Calculated properties

## a-(Ga₂O₃)₀.₃₁₂(In₂O₃)₀.₂₅(ZnO)₀.₄₃₈
r²SCAN+rVV10 results
remark: a learned potential made the glass; this method failed its lab check; its conductivities tend to be low
Allen–Feldman thermal conductivity κ_AF at 300 K: 0.752 W/(m K)
heat diffusivity at 300 K: 0.296 mm²/s

## a-Al₀.₅₅Si₀.₃La₀.₁₅O₁.₀₈₁N₀.₃₈
r²SCAN+rVV10 results
remark: a learned potential made the glass; this method failed its lab check; its conductivities tend to be low
Allen–Feldman thermal conductivity κ_AF at 300 K: 0.973 W/(m K)
heat diffusivity at 300 K: 0.451 mm²/s

## a-Sb₃₅Te₆₅
r²SCAN+rVV10 results
remark: a learned potential made the glass; this method failed its lab check; its conductivities tend to be low
Allen–Feldman thermal conductivity κ_AF at 300 K: 0.164 W/(m K)
heat diffusivity at 300 K: 0.142 mm²/s

## a-C₈₀H₂₀ (at.%, ρ = 2.796 g/cm³)
r²SCAN+rVV10 results
remark: a learned potential made the glass; the glass is under strong stress; this method failed its lab check; its conductivities tend to be low
Allen–Feldman thermal conductivity κ_AF at 300 K: 1.96 W/(m K)
heat diffusivity at 300 K: 1.00 mm²/s

## a-As₄₀Te₂₀Se₄₀ (at.%)
r²SCAN+rVV10 results
remark: a learned potential made the glass; this method failed its lab check; its conductivities tend to be low
Allen–Feldman thermal conductivity κ_AF at 300 K: 0.140 W/(m K)
heat diffusivity at 300 K: 0.106 mm²/s

## a-(Al₂O₃)₀.₇₅₄(HfO₂)₀.₂₄₆
r²SCAN+rVV10 results
remark: a learned potential made the glass; this method failed its lab check; its conductivities tend to be low
Allen–Feldman thermal conductivity κ_AF at 300 K: 1.24 W/(m K)
heat diffusivity at 300 K: 0.494 mm²/s

## amorphous 70ZrO₂·30PbO
r²SCAN+rVV10 results
remark: a learned potential made the glass; this method failed its lab check; its conductivities tend to be low
Allen–Feldman thermal conductivity κ_AF at 300 K: 0.713 W/(m K)
heat diffusivity at 300 K: 0.318 mm²/s

## a-As₂₉Sb₃₃S₃₈
r²SCAN+rVV10 results
remark: a learned potential made the glass; this method failed its lab check; its conductivities tend to be low
Allen–Feldman thermal conductivity κ_AF at 300 K: 0.163 W/(m K)
heat diffusivity at 300 K: 0.116 mm²/s

## amorphous Ta79La14Al7 oxide
r²SCAN+rVV10 results
remark: a learned potential made the glass; this method failed its lab check; its conductivities tend to be low
Allen–Feldman thermal conductivity κ_AF at 300 K: 0.628 W/(m K)
heat diffusivity at 300 K: 0.292 mm²/s

## amorphous Ta64Zr20Ti16 oxide
r²SCAN+rVV10 results
remark: a learned potential made the glass; this method failed its lab check; its conductivities tend to be low
Allen–Feldman thermal conductivity κ_AF at 300 K: 0.767 W/(m K)
heat diffusivity at 300 K: 0.329 mm²/s

## amorphous Si66Ca34 oxynitride with 7% N
r²SCAN+rVV10 results
remark: a learned potential made the glass; this method failed its lab check; its conductivities tend to be low
Allen–Feldman thermal conductivity κ_AF at 300 K: 0.827 W/(m K)
heat diffusivity at 300 K: 0.428 mm²/s

## amorphous Sb52Se21Te14S13
r²SCAN+rVV10 results
remark: a learned potential made the glass; this method failed its lab check; its conductivities tend to be low
Allen–Feldman thermal conductivity κ_AF at 300 K: 0.160 W/(m K)
heat diffusivity at 300 K: 0.126 mm²/s

## amorphous Si56Zr24Al20 oxynitride with 50% N
r²SCAN+rVV10 results
remark: a learned potential made the glass; this method failed its lab check; its conductivities tend to be low
Allen–Feldman thermal conductivity κ_AF at 300 K: 1.01 W/(m K)
heat diffusivity at 300 K: 0.465 mm²/s

## amorphous Si89La11 oxide
r²SCAN+rVV10 results
remark: a learned potential made the glass; this method failed its lab check; its conductivities tend to be low
Allen–Feldman thermal conductivity κ_AF at 300 K: 0.857 W/(m K)
heat diffusivity at 300 K: 0.493 mm²/s

## amorphous Al60Y40 oxide
r²SCAN+rVV10 results
remark: a learned potential made the glass; this method failed its lab check; its conductivities tend to be low
Allen–Feldman thermal conductivity κ_AF at 300 K: 1.00 W/(m K)
heat diffusivity at 300 K: 0.427 mm²/s

## amorphous 57SiO₂·43MgO
r²SCAN+rVV10 results
remark: a learned potential made the glass; this method failed its lab check; its conductivities tend to be low
Allen–Feldman thermal conductivity κ_AF at 300 K: 1.04 W/(m K)
heat diffusivity at 300 K: 0.491 mm²/s

## a-Si₀.₈₆Mg₀.₁₄O₁.₂₄N₀.₄₁₃
r²SCAN+rVV10 results
remark: a learned potential made the glass; this method failed its lab check; its conductivities tend to be low
Allen–Feldman thermal conductivity κ_AF at 300 K: 1.05 W/(m K)
heat diffusivity at 300 K: 0.537 mm²/s

## amorphous 68.7ZnO·28.7GeO₂·2.6Al₂O₃
r²SCAN+rVV10 results
remark: a learned potential made the glass; this method failed its lab check; its conductivities tend to be low
Allen–Feldman thermal conductivity κ_AF at 300 K: 0.727 W/(m K)
heat diffusivity at 300 K: 0.286 mm²/s

## a-Si₄₆Te₅₄
r²SCAN+rVV10 results
remark: a learned potential made the glass; this method failed its lab check; its conductivities tend to be low
Allen–Feldman thermal conductivity κ_AF at 300 K: 0.139 W/(m K)
heat diffusivity at 300 K: 0.121 mm²/s

## amorphous 29.3In₂O₃·32.9SnO₂·13.6Ga₂O₃·24.3WO₃
r²SCAN+rVV10 results
remark: a learned potential made the glass; this method failed its lab check; its conductivities tend to be low
Allen–Feldman thermal conductivity κ_AF at 300 K: 0.712 W/(m K)
heat diffusivity at 300 K: 0.296 mm²/s

## amorphous 61.3Ta₂O₅·31.9HfO₂·6.7La₂O₃
r²SCAN+rVV10 results
remark: a learned potential made the glass; this method failed its lab check; its conductivities tend to be low
Allen–Feldman thermal conductivity κ_AF at 300 K: 0.665 W/(m K)
heat diffusivity at 300 K: 0.298 mm²/s

## amorphous 67.5TiO₂·25Nb₂O₅·7.5HfO₂
r²SCAN+rVV10 results
remark: a learned potential made the glass; this method failed its lab check; its conductivities tend to be low
Allen–Feldman thermal conductivity κ_AF at 300 K: 0.988 W/(m K)
heat diffusivity at 300 K: 0.405 mm²/s

## a-B₄₆N₂₇H₂₇ (at.%, ρ = 2.363 g/cm³)
r²SCAN+rVV10 results
remark: a learned potential made the glass; the glass is under strong stress; this method failed its lab check; its conductivities tend to be low
Allen–Feldman thermal conductivity κ_AF at 300 K: 1.45 W/(m K)
heat diffusivity at 300 K: 0.621 mm²/s

## a-Ge₃₈As₃₁Te₃₁
r²SCAN+rVV10 results
remark: a learned potential made the glass; this method failed its lab check; its conductivities tend to be low
Allen–Feldman thermal conductivity κ_AF at 300 K: 0.171 W/(m K)
heat diffusivity at 300 K: 0.123 mm²/s

## amorphous 53.7SnO₂·22In₂O₃·24.4WO₃
r²SCAN+rVV10 results
remark: a learned potential made the glass; this method failed its lab check; its conductivities tend to be low
Allen–Feldman thermal conductivity κ_AF at 300 K: 0.680 W/(m K)
heat diffusivity at 300 K: 0.290 mm²/s

## amorphous 29Al₂O₃·45.2SiO₂·16.8TiO₂·9BaO
r²SCAN+rVV10 results
remark: a learned potential made the glass; this method failed its lab check; its conductivities tend to be low
Allen–Feldman thermal conductivity κ_AF at 300 K: 0.903 W/(m K)
heat diffusivity at 300 K: 0.444 mm²/s

## amorphous 71.8HfO₂·28.2Nb₂O₅
r²SCAN+rVV10 results
remark: a learned potential made the glass; this method failed its lab check; its conductivities tend to be low
Allen–Feldman thermal conductivity κ_AF at 300 K: 0.760 W/(m K)
heat diffusivity at 300 K: 0.326 mm²/s

## amorphous La59Si41 oxide
r²SCAN+rVV10 results
remark: a learned potential made the glass; this method failed its lab check; its conductivities tend to be low
Allen–Feldman thermal conductivity κ_AF at 300 K: 0.631 W/(m K)
heat diffusivity at 300 K: 0.306 mm²/s

## a-Al₀.₈₅Si₀.₁₅O₀.₆₃N₀.₆₃
r²SCAN+rVV10 results
remark: a learned potential made the glass; this method failed its lab check; its conductivities tend to be low
Allen–Feldman thermal conductivity κ_AF at 300 K: 1.50 W/(m K)
heat diffusivity at 300 K: 0.635 mm²/s

## a-Ge₄₈Se₅₂
r²SCAN+rVV10 results
remark: a learned potential made the glass; this method failed its lab check; its conductivities tend to be low
Allen–Feldman thermal conductivity κ_AF at 300 K: 0.203 W/(m K)
heat diffusivity at 300 K: 0.137 mm²/s

## amorphous Si53Mg47 oxynitride with 43% N
r²SCAN+rVV10 results
remark: a learned potential made the glass; this method failed its lab check; its conductivities tend to be low
Allen–Feldman thermal conductivity κ_AF at 300 K: 1.19 W/(m K)
heat diffusivity at 300 K: 0.526 mm²/s

## a-(TiO₂)₀.₉₂(PbO)₀.₀₈
r²SCAN+rVV10 results
remark: a learned potential made the glass; this method failed its lab check; its conductivities tend to be low
Allen–Feldman thermal conductivity κ_AF at 300 K: 1.09 W/(m K)
heat diffusivity at 300 K: 0.419 mm²/s